Simulation summary

Ga4SiO8 in C2/m, (001) surface, 7.5 Å film
functional: r2SCAN+D3(BJ)
E_vac − E_CBM: 5.3 eV

fluorite calcium fluoride(311), film thickness 6.5 Å
functional: LDA
E_vac − E_CBM: 2.4 eV

RuOsTe₄(110) in P2/m, film thickness 9.6 Å
functional: PBEsol
E_vac − E_CBM: 4.4 eV

InAl3P4 in Cm, (010) surface, 3.9 Å film
functional: r2SCAN
E_vac − E_CBM: 3.6 eV

Zn₄O₃S(100) in I4̄2m, film thickness 11.9 Å
functional: HSE06
E_vac − E_CBM: 4.0 eV

PbCdSnS3 in P3m1, (11-20) surface, 8.1 Å film
functional: PBEsol+D3
E_vac − E_CBM: 3.4 eV

scandium(III) telluride (Sc₂Te₃) in Immm, (010)-oriented surface, film thickness 17.3 Å
functional: HISS
E_vac − E_CBM: 4.2 eV

LuBiO₄(010) in C2/c, film thickness 16.4 Å
functional: PBEsol
E_vac − E_CBM: 6.5 eV

ErSF in P4/nmm, (100) surface, 3.7 Å film
functional: sX-LDA
remark: not the ground state; doubtful: this k-mesh is coarse for a metal
E_vac − E_CBM: 3.2 eV

SrHOBr(112̄0) in P6₃mc, film thickness 4.1 Å
functional: HSE06
E_vac − E_CBM: 1.8 eV

CeTi₂O₆(112̄0) in P3̄1m, film thickness 5.1 Å
functional: r2SCAN
E_vac − E_CBM: 5.4 eV

Ca₂H₃Br(101̄0) in P3̄m1, film thickness 10.0 Å
functional: LDA
E_vac − E_CBM: 1.8 eV

MgCd₂O₃(100) in Cmc2₁, film thickness 5.3 Å
functional: PBEsol
E_vac − E_CBM: 4.4 eV

wolframite indium niobate(001), film thickness 7.7 Å
functional: PBEsol
E_vac − E_CBM: 4.0 eV

SrTeO4 in P2/c, (010) surface, 12.1 Å film
functional: r2SCAN
E_vac − E_CBM: 3.2 eV

VPO5, sheet
functional: LDA
E_vac − E_CBM: 6.4 eV

Ge₃SSeTe(010) in Cm, film thickness 4.0 Å
functional: PBEsol
E_vac − E_CBM: 4.0 eV

Tl₂ReCl₂Br₄(001) in C2/m, film thickness 5.9 Å
functional: optB88-vdW
remark: not the ground state
E_vac − E_CBM: 4.9 eV

Mg2Zn3S4Se in Imm2, (010) surface, 7.8 Å film
functional: BLYP
E_vac − E_CBM: 3.1 eV

ordered Cd₀.₈Zn₀.₂S₀.₈Te₀.₂(112̄0) in R3m, film thickness 4.1 Å
functional: vdW-DF-cx
E_vac − E_CBM: 3.4 eV

YbOBr in P4/nmm, sheet, 1 layer
functional: optB86b-vdW
remark: 4f levels left out
E_vac − E_CBM: 2.8 eV

Zn5S4Se in I-4m2, (100) surface, 7.7 Å film
functional: PBEsol
E_vac − E_CBM: 3.6 eV

ordered W₀.₂₅Mo₀.₇₅SeTe, neutral Te vacancy defect (site 2 of 4) in a sheet, 72-atom simulation cell
functional: HSE06
remark: doubtful
E_vac − E_CBM: 4.4 eV

CsPb₂Cl₅(100) in Immm, film thickness 4.3 Å
functional: r2SCAN
E_vac − E_CBM: 2.4 eV